Simulation summary

Compound, Space group, Case, Functional, Remark, Result
Co (cobalt), P63/mmc, "cleavage along a (0001) plane decorated with H interstitials, 6.37 H atoms/nm² (1 per 3 primitive surface cells), charge-neutral supercell, cleaved between atomic layers 1.98 Å apart", RPBE on rescaled PBEsol geometries, not checked against measurements, "W_sep(with H) − W_sep(pure) per H atom for rigid cleavage -0.66 eV; peak tensile stress in unrelaxed cleavage, approximated by the stress at PBEsol's peak-stress opening 26.7 GPa; relative change in maximum cleavage stress compared with the pristine crystal, estimated at the PBEsol peak-stress separation -7.7 %"
Rh (rhodium metal), Fm-3m, "cleavage along a (111) plane decorated with H interstitials, 4.0 H atoms/nm² (1 per 4 primitive surface cells), charge-neutral supercell, cleaved between atomic layers 2.19 Å apart", RPBE on rescaled r²SCAN geometries, not checked against measurements; may be of another magnetic state, "W_sep(with H) − W_sep(pure) per H atom for rigid cleavage -0.63 eV; critical stress σ_c for rigid cleavage, estimated at the r²SCAN peak-stress opening 27.7 GPa; relative shift of the maximum traction from the pure-crystal value, estimated at the opening of maximum traction in r2SCAN -7.2 %"